hybrid DFT (HSE06) gives V2N [No. 58] an incompressibility of 298 GPa.
MACE-MPA-0 (machine-learned potential) gives LaIrAsO [No. 129] an incompressibility of 117 GPa.
DFT-PBEsol gives Y4RuAg3 [P4/mmm] an incompressibility of 85 GPa.
DFT (LDA) gives BAl3P3As [No. 25] an incompressibility of 98 GPa.
DFT-PBEsol predicts that Ti2Ni2Pd [No. 12] has an incompressibility of 177 GPa.
PET-MAD-S 1.6 (machine-learned potential) predicts that CdGaAsS [No. 160] has an incompressibility of 61 GPa.
rev-vdW-DF2 gives GaBNAs [No. 187] an incompressibility of 69 GPa.
DFT (LDA) predicts that Ba3Se2Te [No. 164] has an incompressibility of 41 GPa.
PET-OMAD-S (machine-learned potential) predicts that MgBi2O6 [No. 162] has an incompressibility of 91 GPa.
MACE-MPA-0 (machine-learned potential) gives Sr4SbAs [No. 63] an incompressibility of 27 GPa.
PET-OMat-S (machine-learned potential) gives Ta4CuIrAl4 [No. 38] an incompressibility of 166 GPa.
DFT-PBEsol gives SnGe2Si3N8 [No. 166] an incompressibility of 246 GPa.
DFT-PBEsol gives Hf4PbSiAs6 [I-42m] an incompressibility of 117 GPa.
DFT-PBEsol predicts that Ag3AuS2 [No. 155] has an incompressibility of 57 GPa.
MACE-MPA-0+D3(BJ) (machine-learned potential) gives La2YCu3O6 [C2/m] an incompressibility of 110 GPa.
rigid-ion Morse (force field) gives Zn2Ge3O8 [No. 12] an incompressibility of 165 GPa.
PET-OMat-S (machine-learned potential) gives LiAlSe2 [No. 166] an incompressibility of 48 GPa.
rev-vdW-DF2 predicts that NaCuC2 [No. 123] has an incompressibility of 45 GPa.
DFT-PBEsol gives WRuNi2 [No. 139] an incompressibility of 292 GPa.
HISS gives Ag6SbAsO8 [No. 195] an incompressibility of 77 GPa.
DFT (r2SCAN) predicts that Ga2AlP2Sb [Cm] has an incompressibility of 75 GPa.
DFT-PBEsol gives TiTa2W3N6 [No. 156] an incompressibility of 366 GPa.
PET-OMat-S (machine-learned potential) predicts that Nb3W5 [No. 229] has an incompressibility of 246 GPa.
hybrid DFT (HSE06) gives HfTi2Ru3 [No. 123] an incompressibility of 231 GPa.
DFT-PBEsol predicts that Ge5Se6 [C2/m] has an incompressibility of 52 GPa.
PET-OMat-S (machine-learned potential) gives LaYInZn [No. 216] an incompressibility of 51 GPa.
DFT-PBEsol gives VHfCN [P4/nmm] an incompressibility of 270 GPa.
SevenNet-0 (machine-learned potential) gives CaMgPt2Al [I-4m2] an incompressibility of 100 GPa.
PET-OMat-S (machine-learned potential) predicts that W2Nb4C5Si [No. 156] has an incompressibility of 267 GPa.
DFT-PBEsol gives YZrAu2Ge2 [No. 156] an incompressibility of 112 GPa.
SevenNet-l3i5 (machine-learned potential) gives Cs3RbAg2P2 [Pm] an incompressibility of 13 GPa.
HISS predicts that LaRh2Si2N [No. 139] has an incompressibility of 192 GPa.